Calculated properties

crystal	symmetry	method	result
Ca6Mg2C	Fm-3m	PET-OMAD-S (machine-learned potential)	G_H 13.84 GPa; Hill-averaged Young's modulus 34.72 GPa; second-order elastic constant C11 35.45 GPa; second-order elastic constant C12 17.65 GPa; second-order elastic constant C44 18.61 GPa; VRH Poisson's ratio 0.255
CdScInO4	Imma	MACE-MPA-0+D3(BJ) (machine-learned potential)	G_H 46.12 GPa; Hill-averaged Young's modulus 124.4 GPa; highest phonon frequency at q = 0 for the cell used in the calculation 596.5 cm⁻¹; energy of mixing ΔE_mix (reference states: CdIn2O4 and CdSc2O4, both in space group Fd-3m) 22.30 meV per atom; VRH Poisson's ratio 0.349; longitudinal sound speed in the polycrystalline material 5.833 km/s
CaZrN2	R-3m	PBEsol	G_H 132.2 GPa; Hill-averaged Young's modulus 317.0 GPa; second-order elastic constant C11 376.2 GPa; second-order elastic constant C12 88.00 GPa; second-order elastic constant C13 76.40 GPa
SrPdCl6	R-3	PET-MAD-S 1.6+D3(BJ) (machine-learned potential)	G_H 11.92 GPa; Hill-averaged Young's modulus 31.47 GPa; second-order elastic constant C11 45.90 GPa; second-order elastic constant C12 19.21 GPa; second-order elastic constant C13 20.99 GPa; second-order elastic constant C33 48.20 GPa
AsN2F5	Immm	rVV10	G_H 7.20 GPa; Hill-averaged Young's modulus 18.50 GPa; VRH Poisson's ratio 0.286
Li3LuAs2	P-3m1	PBEsol	G_H 50.65 GPa; Hill-averaged Young's modulus 118.3 GPa; second-order elastic constant C11 136.1 GPa; second-order elastic constant C12 24.70 GPa; second-order elastic constant C13 23.13 GPa; second-order elastic constant C33 120.0 GPa
CuAu3In8	Pm-3m	PET-OMAD-S (machine-learned potential)	G_H 19.12 GPa; Hill-averaged Young's modulus 52.42 GPa; highest phonon frequency at q = 0 for the cell used in the calculation 159.4 cm⁻¹; energy of mixing ΔE_mix (reference states: AuIn2 and CuIn2, both in space group Fm-3m) 3.130 meV per atom; VRH Poisson's ratio 0.371; longitudinal sound speed in the polycrystalline material 3.106 km/s
CuAgCdSnS2Te2	C2	PET-OMat-S (machine-learned potential)	G_H 15.50 GPa; Hill-averaged Young's modulus 41.74 GPa; VRH Poisson's ratio 0.347; longitudinal sound speed in the polycrystalline material 3.504 km/s; polycrystalline shear wave velocity 1.697 km/s; Debye temperature (elastic) 187.3 K
YHfZn4	P4/mmm	PET-OMAD-S (machine-learned potential)	G_H 39.41 GPa; Hill-averaged Young's modulus 102.4 GPa; second-order elastic constant C11 106.7 GPa; second-order elastic constant C12 73.72 GPa; second-order elastic constant C13 69.20 GPa; second-order elastic constant C33 132.5 GPa
CuAgCdSnSSe3	P1	PBEsol	G_H 17.96 GPa; Hill-averaged Young's modulus 49.01 GPa; highest phonon frequency at q = 0 for the cell used in the calculation 308.7 cm⁻¹; energy of mixing ΔE_mix (reference states: Ag2CdSnSSe3 and Cu2CdSnSSe3, both in space group Cm) -2.395 meV per atom; VRH Poisson's ratio 0.364; longitudinal sound speed in the polycrystalline material 3.855 km/s
CaZrNb2B8	Immm	PET-OMat-S (machine-learned potential)	G_H 203.0 GPa; Hill-averaged Young's modulus 465.2 GPa; VRH Poisson's ratio 0.146; longitudinal sound speed in the polycrystalline material 9.391 km/s; polycrystalline shear wave velocity 6.046 km/s; Debye temperature (elastic) 915.5 K
Hf3VPt4	I4mm	PET-OMAD-S (machine-learned potential)	G_H 67.14 GPa; Hill-averaged Young's modulus 177.6 GPa; highest phonon frequency at q = 0 for the cell used in the calculation 218.6 cm⁻¹; VRH Poisson's ratio 0.323; longitudinal sound speed in the polycrystalline material 3.928 km/s; polycrystalline shear wave velocity 2.009 km/s
K3Au3P2	R-3m	PBEsol	G_H 9.86 GPa; Hill-averaged Young's modulus 26.39 GPa; second-order elastic constant C11 39.88 GPa; second-order elastic constant C12 13.51 GPa; second-order elastic constant C13 22.07 GPa
RbLiCu2Br4	I222	PET-OMAD-S (machine-learned potential)	G_H 4.66 GPa; Hill-averaged Young's modulus 12.30 GPa; VRH Poisson's ratio 0.321; longitudinal sound speed in the polycrystalline material 2.117 km/s; polycrystalline shear wave velocity 1.087 km/s; Debye temperature (elastic) 118.8 K
Bi3Sb2Se	P-3m1	PET-MAD-S 1.6 (machine-learned potential)	G_H 25.25 GPa; Hill-averaged Young's modulus 66.44 GPa; second-order elastic constant C11 94.18 GPa; second-order elastic constant C12 37.25 GPa; second-order elastic constant C13 49.90 GPa; second-order elastic constant C33 78.18 GPa
Sr6S5Te	C2/m	PET-OMAD-S (machine-learned potential)	G_H 30.21 GPa; Hill-averaged Young's modulus 75.08 GPa; VRH Poisson's ratio 0.243; longitudinal sound speed in the polycrystalline material 4.713 km/s; polycrystalline shear wave velocity 2.747 km/s; Debye temperature (elastic) 298.3 K
HfRuCuSi2	I-4m2	MACE-MPA-0 (machine-learned potential)	G_H 67.19 GPa; Hill-averaged Young's modulus 179.8 GPa; second-order elastic constant C11 220.8 GPa; second-order elastic constant C12 145.2 GPa; second-order elastic constant C13 158.2 GPa; second-order elastic constant C33 336.9 GPa
KPdO6Br	P312	LDA	G_H 33.32 GPa; Hill-averaged Young's modulus 86.08 GPa; second-order elastic constant C11 194.7 GPa; second-order elastic constant C12 92.54 GPa; second-order elastic constant C13 27.93 GPa
ZrVIr	Imma	PET-OMat-S (machine-learned potential)	G_H 67.33 GPa; Hill-averaged Young's modulus 180.3 GPa; VRH Poisson's ratio 0.339; longitudinal sound speed in the polycrystalline material 4.974 km/s; polycrystalline shear wave velocity 2.455 km/s; Debye temperature (elastic) 321.9 K
Sc2TiRh3	Cmmm	MACE-MPA-0 (machine-learned potential)	G_H 47.89 GPa; Hill-averaged Young's modulus 129.4 GPa; VRH Poisson's ratio 0.351; longitudinal sound speed in the polycrystalline material 5.226 km/s; polycrystalline shear wave velocity 2.505 km/s; Debye temperature (elastic) 331.5 K
Ca3Al3Si2TaO14	P321	SevenNet-0 (machine-learned potential)	G_H 41.12 GPa; Hill-averaged Young's modulus 108.5 GPa; second-order elastic constant C11 144.8 GPa; second-order elastic constant C12 67.35 GPa; second-order elastic constant C13 70.58 GPa; second-order elastic constant C33 207.7 GPa
CaIn2O4	P21/m	MACE-MPA-0 (machine-learned potential)	G_H 38.67 GPa; Hill-averaged Young's modulus 101.3 GPa; highest phonon frequency at q = 0 for the cell used in the calculation 546.5 cm⁻¹; VRH Poisson's ratio 0.309; longitudinal sound speed in the polycrystalline material 5.116 km/s; polycrystalline shear wave velocity 2.688 km/s
Al4PNSb2	P-4m2	PET-OMat-S (machine-learned potential)	G_H 35.79 GPa; Hill-averaged Young's modulus 92.16 GPa; second-order elastic constant C11 121.9 GPa; second-order elastic constant C12 44.33 GPa; second-order elastic constant C13 54.12 GPa; second-order elastic constant C33 102.3 GPa
BeAg2SnS4	I-42m	LDA	G_H 23.64 GPa; Hill-averaged Young's modulus 64.39 GPa; second-order elastic constant C11 90.78 GPa; second-order elastic constant C12 66.78 GPa; second-order elastic constant C13 68.93 GPa